DFT-r2SCAN predicts that tetragonal Pt2ThLi2 [I4/mmm] has a bulk modulus B0 of 79 GPa.
r2SCAN+rVV10 predicts that Pd4Se(100) deposited on InGaN2(100) [wurtzite (11-20)] has a shortest distance across the interface of 2.08 Å and an interface dipole of 0.380 eV.
r2SCAN+rVV10 predicts that Mo2GaC(0001) deposited on Si3Ge(112) [diamond structure (110)] (remark: this method failed a lab check: work of separation) has an ideal work of separation of 4.22 J/m^2.
r2SCAN+rVV10 with HSE06 band edges predicts that Pm-3m BaZrO3(110) on P212121 BaSiO3(001) has a valence band offset (BaZrO3 relative to BaSiO3) of 0.707 eV and a conduction band offset (BaZrO3 relative to BaSiO3) of -1.07 eV.
r2SCAN+rVV10 with HSE06 band edges gives the MgO(110) (rock salt type)/Sb(0001) interface an n-type barrier height of 4.00 eV.
r2SCAN+rVV10 predicts that BaMg2As2(0001) deposited on MoSe2(0001) has an ideal work of separation of 0.440 J/m^2, a shortest distance across the interface of 2.92 Å and an interface dipole of -0.368 eV.
r2SCAN+rVV10 with HSE06 band edges gives Ba3P4(100) contacted by IrGe4(10-11) (remark: this method failed a lab check: a barrier's change between two metals on one substrate) an n-type barrier height of 0.562 eV and a p-type barrier height of 0.508 eV.
r2SCAN+rVV10 gives P6/mmm SrPd5(0001) on I4/mmm Gd2BiO2(001) an ideal work of separation of 3.34 J/m^2, a shortest distance across the interface of 2.68 Å and a contact potential difference V_CPD of 1.10 eV.